Simulation summary

Calculations on orthorhombic BeGe₂Na₂O₆ (No. 43) with r²SCAN shifted to the HSE06 gap yield a photon energy at which the direct absorption coefficient reaches 1 μm⁻¹ of 5.81 eV, a theoretical energy difference ΔE (absorption onset minus band gap) of 0.38 eV, a photon energy at which the direct absorption coefficient reaches 10 μm⁻¹ of 6.41 eV, an α at 589 nm (direct transitions only) of 0.00 per μm and a photovoltaic efficiency limit of a 0.5 μm film from direct optical transitions of 0.0 %. Calculations on monoclinic Al₂Ca₅O₁₄Si₃ (No. 15) with r²SCAN shifted to the HSE06 gap yield a photon energy at which the direct absorption coefficient reaches 1 μm⁻¹ of 7.16 eV, a theoretical energy difference ΔE (absorption onset minus band gap) of 0.57 eV, a photon energy at which the direct absorption coefficient reaches 10 μm⁻¹ of 7.91 eV, an α at 589 nm (direct transitions only) of 0.00 per μm and a photovoltaic efficiency limit of a 0.5 μm film from direct optical transitions of 0.0 %. With r²SCAN shifted to the HSE06 gap, we obtain for rhombohedral O₂₄Pd₅Sr₁₅ (No. 155) a photon energy at which the direct absorption coefficient reaches 1 μm⁻¹ of 2.91 eV, a theoretical energy difference ΔE (absorption onset minus band gap) of 0.01 eV, a photon energy at which the direct absorption coefficient reaches 10 μm⁻¹ of 4.02 eV, an α at 589 nm (direct transitions only) of 0.00 per μm and a photovoltaic efficiency limit of a 0.5 μm film from direct optical transitions of 3.2 %. With r²SCAN shifted to the HSE06 gap, we obtain for orthorhombic Ba₂F₂GeS₃ (No. 62) a photon energy at which the direct absorption coefficient reaches 1 μm⁻¹ of 4.03 eV, a theoretical energy difference ΔE (absorption onset minus band gap) of 0.24 eV, a photon energy at which the direct absorption coefficient reaches 10 μm⁻¹ of 4.11 eV, an α at 589 nm (direct transitions only) of 0.00 per μm and a photovoltaic efficiency limit of a 0.5 μm film from direct optical transitions of 0.0 %.